Simulation summary

According to DFT-HSE06, tetragonal AgHg2O12Sr2V3 (No. 142) has a calculated bandgap of 3.4 eV.
According to DFT-r2SCAN, monoclinic Al2NbO10Sr2Ta (No. 13) has a calculated bandgap of 3.8 eV.
At the PBE0 level, Ba3Bi4O12 (P4/mmm) shows a calculated bandgap of 0.0 eV.
According to DFT-HSE06, tetragonal AuInTe4Zn2 (No. 82) has a calculated bandgap of 1.0 eV.